Simulation summary

Crystal, Space group, Case, Theory, Remark, Result
Si4O5N2 (amorphous), -, one CH4 molecule, transition-state theory on rev-vdW-DF2 on r2SCAN+rVV10 geometries, not checked against measurements; a learned potential made the glass; uncertain by an order of magnitude or more; a real film may be far more permeable, "dilute-gas permeability at 25 °C (log10 of the value in mol/(m s Pa), median of 5 cells) -65.1; dilute-gas permeability at 200 °C (log10 of the value in mol/(m s Pa), median of 5 cells) -46.7; dilute-gas permeability at 400 °C (log10 of the value in mol/(m s Pa), median of 5 cells) -37.3; dilute-gas permeability at 900 °C (log10 of the value in mol/(m s Pa), median of 5 cells) -27.7"
Ge substituting for one Ir atom at a depth of 0.8 Å in Si-terminated IrSi(011), -, "c > a > b cell setting, Ge does not stay on the site when relaxed", RPBE on rescaled rev-vdW-DF2 geometries, "the same calculation in rev-vdW-DF2 missed its lab check on pure metals; metastable, as the impurity lies lower away from the site; reference state: a whole plane shifted sideways, so it may depend on the slab's size", segregation energy relative to the equivalent site 3.5 Å below the surface (negative if this site is favored) -0.99 eV
rutile TiO2 with 1 Mg for Ti and 1 O vacancy in 8 formula units, -, "lowest arrangement found, (110) film at -2% biaxial strain, space group Cm, the ideal rutile cell's axes a ≤ b", LDA, "the same calculation in r2SCAN+rVV10 missed its lab check; for one orientation of the dopants; the cell is polar, so this may be a frozen ferroelectric's response; r2SCAN+rVV10 missed a lab check of how strain shifts anatase's soft mode; undoped rutile TiO2 comes out much too soft", wavenumber of the soft transverse optical phonon polarised along a 98 cm^-1; ω_soft (E ∥ b) 98 cm^-1; soft phonon frequency for polarization along c 162 cm^-1; ratio of the soft-mode dielectric strength to the ionic permittivity along a 0.38; b-axis soft-mode contribution normalized to the b-axis ionic dielectric constant 0.38; proportion of the ionic dielectric response along c arising from the soft phonon 0.10
silicon nitride, P6_3/m, "cleavage along the (0001) plane, beta-Si3N4 lattice, parted where the atomic layers are 1.45 Å apart, each half ending in a layer of Si and N", r2SCAN, -, rigid decohesion energy at an opening of 1.4 Å 6.297 J/m2; rigid decohesion energy at an opening of 1.9 Å 7.092 J/m2; rigid decohesion energy at an opening of 2.6 Å 7.479 J/m2; rigid decohesion energy at an opening of 3.6 Å 7.624 J/m2; unrelaxed cleavage energy at full separation 7.671 J/m2
"aqueous cleavage of the Si-O bond of SiH-O at a corner of the cage Si4O6, whose other corners bear H (a cluster model of hydrogen silsesquioxane) by F⁻", -, "3 additional explicit water molecules, 1 M etchant, associative mechanism", PBE0-D3(BJ)/SMD//B3LYP-D4, "this method missed its lab check; the change with temperature is unreliable; rough, as its top isn't a saddle", log10 of the pseudo-first-order Eyring rate constant per bond in s⁻¹ at 80 °C and 1 mol/L etchant 5.3
H2O2(aq) + Y(OH)2(OSi(OH)3)(H2O)(aq) → Y(OH)2(OOH)(H2O)(aq) + Si(OH)4(aq), -, "non-ionized species at 1 mol·L⁻¹ in pure water, solvent not modeled explicitly", ωB97M-V/C-PCM//B3LYP-D4, checked against only a few measurements, ΔG at 25 °C 0.6 kJ/mol
wurtzite AlN with Y replacing Al at the 180° domain wall on (21-30), -, "defect of charge 0, one per 81 Å² of domain wall, -2% biaxial strain at right angles to the polar axis, IDB* advancing by moving its pre-existing kinks (one every 2½ cells)", PBEsol on r2SCAN+rVV10 geometries, not checked against measurements; a deeper place may be missing, Eb to the domain wall (positive if attractive) 0.062 eV
magnesium oxide, Fm-3m, "(001)[100] shear loading, all other σij = 0", r2SCAN, -, true shear stress at a shear strain of 1.4% 2.23 GPa; true shear stress at a shear strain of 3.5% 5.56 GPa; true shear stress at a shear strain of 7% 11.1 GPa; true shear stress at a shear strain of 10.5% 16.4 GPa; true shear stress at a shear strain of 14% 21.4 GPa; true shear stress at a shear strain of 17.5% 25.8 GPa
α-cristobalite SiO2 (101) with silanol number αOH = 4.9 nm⁻² (single silanols), -, "O atom (in Cl2H2MoO2; bonded to H and Mo; one of 2 alike) of the adsorbed product of the step O-MoCl3(OH)* + H2O → O-MoCl2(OH)2* + HCl (earlier: MoCl5 binds at O-H and loses Cl as HCl, then H2O replaces the grafted group's Cl with OH, releasing HCl), surface concentration Γ = 0.61 nm⁻²", PBEsol ΔSCF on r2SCAN+rVV10 geometries, "its lab check passed, but had no case like this; the product may have lower forms", "EB(O 1s) (adsorbate-free surface E_vac = 0, calibrated to one experimental line) 537.71 eV; O 1s BE shift from the substrate signal -0.23 eV"
"TiN (100), bare", -, "reaction HfCl4 → HfCl3* + Cl* at a full inhibitor layer of ethanol (bound by EtOH → C2H5O* + ½ H2; 6.7 per nm²), less one molecule per cell,, 1.78 nm² supercell, gas pressure 10 Pa", transition-state theory on r2SCAN+rVV10, "not checked against measurements; from a constrained structure, not a true saddle; the rate leaves out the wait in a deeper state, so may be far too fast; the top may be a constrained point on the way into the layer; with estimated vibrations", "log10 of the net turnover frequency in s⁻¹ at 150 °C, neglecting competing reactions 2.5; log10 of the net turnover frequency in s⁻¹ at 250 °C, neglecting competing reactions 1.9; log10 of the net turnover frequency in s⁻¹ at 350 °C, neglecting competing reactions 1.5"
gaseous dicarbonyl(cyclopentadienyl)(ethyl)ruthenium (RuCpEt(CO)2), -, "C atom (bonded to 2 H, C and Ru), isolated molecule", r2SCAN+rVV10, -, bond length d(C-H) 1.09 Å; C–C bond length 1.52 Å; bond length d(C-Ru) 2.15 Å
"free-standing Hf0.5Zr0.5O2 slab (parent phase: polar orthorhombic Pca21, orientation: (101), cation layers: 8)", -, "P ∥ c, alt. Hf/Zr planes, O swapped for 2 F on both sides, 2× per side per 37 Å²", one-shot HSE06 on r2SCAN+rVV10 orbitals and geometries, this method missed its lab check; it may have no barrier to the lower form; only metastable; the k-mesh can miss a band edge, IE from the bulk valence band edge (P⁺ face) 8.70 eV; bulk-based ionization potential (IP) of the negative polar face 10.51 eV